brucite (MgH₂O₂), +1% uniaxial strain along [11-20], other dimensions held / PBE+rVV10L / calculated band gap 4.23 eV
Li3Sb in Fm-3m, +1% uniaxial strain along [111], other dimensions held / revTPSS / calculated band gap 0.81 eV [expt.: unstrained Li3Sb (β, Fm-3m): band gap 1.25 eV]
rock-salt PbTe in Fm3̄m / HSE / calculated band gap 1.15 eV [expt.: band gap 0.3 eV (approximate)]
Ti₃ZrC₄ in Pm3̄m / GGA-PBE / calculated band gap 0.00 eV
Zn2SeTe in P-4m2, at 4 GPa / AM05 / calculated band gap 1.15 eV [expt.: ZnSe0.5Te0.5 (alloy, F-43m) at ambient pressure: band gap 2.12 eV]
w-InN, +1% uniaxial strain along [0001] / GGA-PBEsol / calculated band gap 0.00 eV [expt.: unstrained InN (wurtzite, P63mc): band gap 0.7 eV (298 K, approximate)]
rhombohedral NaN₃, -0.8% biaxial strain in the (0001) plane / r²SCAN / calculated band gap 4.39 eV
D022 TaAl3 in I4/mmm / vdW-DF-cx / calculated band gap 0.00 eV [expt.: band gap 0 eV (metallic, no gap)]